Calculated properties

Cu2MgS3SeSi (Cm), (010) facet
functional: r2SCAN+rVV10
surface energy: 0.85 J/m²

Zr2Co2In (P4/mbm), (201) surface
functional: r²SCAN
surface energy: 1.76 J/m²

F6NiSn (R-3), (01-12) facet
functional: r2SCAN+U
surface energy: 0.50 J/m²

wurtzite-derived MoN4Zn3, (120) facet
functional: r²SCAN
surface energy: 1.06 J/m²

In2LiRu (Fm-3m), (100) facet
functional: r2SCAN+rVV10
surface energy: 1.51 J/m²

VW3 (Immm), (001) surface
functional: r²SCAN
surface energy: 3.44 J/m²

CuInSnS4 (Imma), (121) surface
functional: r2SCAN+rVV10
surface energy: 0.63 J/m²

ZnMoO4 (P2/c), (010) surface
functional: r2SCAN+rVV10
surface energy: 0.62 J/m²